r2SCAN+rVV10 predicts that the reaction O-H* + Si2H6 → O-SiH2(SiH3)* + H2 on amorphous SiO2 with 4.1 OH per nm² (1.45 nm² cell) (remark: one patch of a glass that a learned potential made; the slab has a lower form) has a bond distance of the new Si-O bond in the final state of 1.66 Å.